Simulation summary

TaAlCa2O6 [I4/m, No. 87] by GGA-PBEsol => computed energy gap 4.09 eV